Calculated properties

- PbBiBr5 [P21/m, #11]: r2SCAN+rVV10 E_form -0.9 eV/atom
- Sc2NiAl8 [P4/mmm, #123]: r²SCAN E_form -0.5 eV/atom
- Mg3In7 [C2/m, #12]: r²SCAN E_form -0.1 eV/atom
- MnF3 [P321, #150]: r2SCAN+U E_form -2.8 eV/atom; vs observed: MnF3 (C2/c): formation enthalpy = -1071.1 kJ/mol (298 K)
- Ba5MgZn4 [P4/mmm, #123]: r²SCAN E_form -0.1 eV/atom
- TiCrPd14 [P4/mmm, #123]: r²SCAN E_form -0.2 eV/atom
- C13H13N4O7P [P-1, #2]: r2SCAN+rVV10 E_form -0.2 eV/atom
- FeCo3Zn2 [Cmmm, #65]: r²SCAN E_form 0.0 eV/atom
- FeRuP4 [P2/m, #10]: r²SCAN E_form -0.5 eV/atom
- HoCr2Al20 [Fd-3m, #227]: r²SCAN E_form -0.1 eV/atom
- Zr2FeGa3 [P63/mmc, #194]: r²SCAN E_form -0.5 eV/atom
- ZnAt2 [P42/nmc, #137]: r2SCAN+rVV10 E_form -0.5 eV/atom
- CaCrO4 [Cmcm, #63]: r²SCAN E_form -2.5 eV/atom; vs observed: CaCrO4 (I41/amd): formation enthalpy = -337.1 kcal/mol
- La3Ge2 [P4/mbm, #127]: r²SCAN E_form -0.8 eV/atom
- K2LaReO6 [Fm-3m, #225]: r²SCAN E_form -2.4 eV/atom
- RbSnH [P21/m]: r2SCAN+rVV10 E_form -0.3 eV/atom
- BaMg2NiIn [P4/mmm, #123]: r²SCAN E_form -0.2 eV/atom
- CsPbMoF6 [Imma, #74]: r2SCAN+U E_form -2.8 eV/atom
- CaFeP [P4/nmm, #129]: r2SCAN+rVV10 E_form -0.8 eV/atom
- HfCuGa [P63mc]: r²SCAN E_form -0.5 eV/atom
- Ca2Pd4Ga3Sn [P-4m2, #115]: r²SCAN E_form -0.7 eV/atom
- Mg2AgAl3 [R-3m, #166]: r²SCAN E_form -0.1 eV/atom
- LaPdScS3 [P21/m, #11]: r²SCAN E_form -1.9 eV/atom
- BaPdGe2 [Cmcm, #63]: r²SCAN E_form -0.6 eV/atom